Simulation summary

LiIr (P-6m2), r2SCAN-relaxed structure
functional: r²SCAN + Boltzmann transport with a constant mean free path
remark: not checked against measurements
three-axis average of the transverse orbital MR at a field-mean free path product of 100 T nm: 0.25 %
three-axis average of the transverse orbital MR at a field-mean free path product of 1000 T nm: 13 %
orbital Δρ∥/ρ0 averaged over three axes at Bℓ = 100 T·nm: 0.086 %
orbital Δρ∥/ρ0 averaged over three axes at Bℓ = 1000 T·nm: 0.74 %

the aqueous cleavage of the Si-N bond of SiCl(OH)2-NHSiH3 (a cluster model of nitride with leftover Cl) by water, 3 further explicit waters, in pure water, associative path
functional: r²SCAN-D4/SMD//B3LYP-D4
remark: this method missed its lab check; ωB97M-V's Si-N barriers are far below those from measured etch rates
Gibbs energy of activation at 25 °C taken as the largest increase from the reactants or any preceding minimum: 47.2 kJ mol⁻¹
lg(k/s⁻¹) per bond from Eyring theory in pure H2O at 25 °C: 4.5

Be-doped polar orthorhombic HfO2 (Pca2₁) with Be on 6.25% of cation sites and charge-compensating vacancies on 3.12% of O sites, no applied stress, random alloy modelled by one Hf30Be2O62 SQS, single-domain, axis convention: 1 the longest axis, 3 parallel to P on the fluorite-referenced branch
functional: r²SCAN+rVV10
remark: not checked against measurements
d33 piezoelectric coefficient: -1.7 pm/V
d31 piezoelectric coefficient: -2.5 pm/V
d32 piezoelectric coefficient: -1.8 pm/V
d15 piezoelectric coefficient: 0.1 pm/V
d24 piezoelectric coefficient: 8.8 pm/V
d33,f with in-plane substrate clamping, along c: -3.01 pm/V

SiN(C(CH3)(NCH3))(CH3) adsorbed on the Ru(10-11) surface
functional: rev-vdW-DF2
remark: this method missed its lab check; some starts fell apart, so it may be short-lived
E_form using CH4, NH3, SiH4 and H2 gases as references: 0.30 eV

non-crystalline In2O3, O atom (of a hydroxyl; neighbours In at 2.18 Å (which has 5 O), In at 2.20 Å (6 O), In at 2.25 Å (5 O); H at 0.972 Å; 0.97 Å from the defect) at interstitial H (charge +1; as a hydroxyl; nearest metals In at 2.6 Å, In at 2.6 Å, In at 2.7 Å, In at 3.1 Å and In at 3.3 Å), 1 eV broadening, energies calibrated against the measured ZnO peak
functional: LAK with a full core hole on r²SCAN geometries
remark: not checked against measurements; a learned potential made the glass
O K-edge XANES peak height (absolute cross section, peak 1 of 4): 1.49 Mb
O K-edge XANES peak height (absolute cross section, 2nd of 4 peaks): 0.92 Mb
O K-edge XANES intensity at the top of peak 3 of 4 (as a cross section): 0.91 Mb
peak absorption cross section σ_peak at the oxygen K edge (4th peak out of 4): 0.36 Mb

aqueous cleavage of the Si-O bond of SiH(OH)2-OSiH3 (a cluster model of hydrogen silsesquioxane) by water (helped by H3PO4), with 3 extra explicit water molecules and 1 M etchant, via an associative route
functional: ωB97M-V/SMD//B3LYP-D4
remark: this method missed its lab check; the change with temperature is unreliable
Gibbs energy of activation at 80 °C taken as the largest increase from the reactants or any preceding minimum: 95.3 kJ mol⁻¹
log₁₀(k_TST/s⁻¹) per bond (80 °C, [etchant] = 1 M): -1.2
Gibbs energy of activation at 160 °C taken as the largest increase from the reactants or any preceding minimum: 113.0 kJ mol⁻¹
log₁₀(k_TST/s⁻¹) per bond (160 °C, [etchant] = 1 M): -0.7

diamond cubic Si (Fd-3m), vanadium (V, which isn't a vacancy) on Si's site, net spin 1 μB at charge 0 and 2 μB at charge -1
functional: HISS
remark: the spin is unsure; this method missed its lab check
(0/−) defect level above the top of the valence band: 0.32 eV
(0/−) defect level below the bottom of the conduction band: 1.10 eV

W_Si defect in the topmost plane of the Si-terminated (110) surface of Mo3Si
functional: rev-vdW-DF2
Δz of W from the topmost clean-surface atoms (positive outward): 0.14 angstrom
distance of W from the ideal lattice position: 0.20 angstrom
d_min(W–Mo): 2.54 angstrom
Bader effective charge of W: -0.19 e
largest shift in a host atom's position: 0.10 angstrom

bare, unpassivated (0001) surface of the α polymorph of Al2O3, N atom (bonded to 3 H, and to Al of the surface) of intact adsorbed NH3, 0.73 nm⁻² coverage
functional: HSE06 ΔSCF on r²SCAN+rVV10 geometries
remark: not checked against measurements
ΔBE(N 1s) vs. gas-phase NH3 (reference N bonded to 3 H): 1.87 eV

P21/c-phase ZrO2 with an uncompensated oxygen-vacancy concentration of 3.12% of oxygen sites, Zr32O62 supercell in its lowest-energy orientation, clamped to the 0% biaxially strained (111) plane of the polar phase
functional: r²SCAN+rVV10
remark: the monoclinic phase is strongly distorted
effective coordination number (ECN) of Zr: 6.1
mean interatomic distance from Zr to its bonded neighbors: 2.133 angstrom
effective coordination number (ECN) of O: 3.2
mean interatomic distance from O to its bonded neighbors: 2.136 angstrom

wurtzite AlN with Zr on 18.8% of the cation sites and compensating vacancies on 6.25% of the cation sites, stress-free, one quasi-random Al36Zr9N48 cell
functional: PBEsol
remark: the same calculation in HSE06 missed its lab check
calculated VBM–CBM gap (counting any defect levels): 2.3 eV

a-SiO2 (4.1 OH/nm²), reaction O-H* + HfCpCl3 → O-HfCl3* + CpH (HfCpCl3 = trichloro(cyclopentadienyl)hafnium) at a full inhibitor layer of bis(dimethylamino)dimethylsilane (bound by SiMe2(NMe2)2 + H* → SiC4H12N* + C2H7N; 2.1 per nm²), 1.45 nm² supercell, gas pressure 10 Pa
functional: transition-state theory on HSE06-D3(BJ)//r²SCAN+rVV10
remark: not checked against measurements; an unconfirmed saddle; one patch of a glass that a learned potential made; the separated products may be too high; the slab has a lower form; with estimated vibrations
lg(r_net / s⁻¹) per site, competing pathways excluded, T = 150 °C: -19.0
lg(r_net / s⁻¹) per site, competing pathways excluded, T = 250 °C: -15.9
lg(r_net / s⁻¹) per site, competing pathways excluded, T = 350 °C: -13.7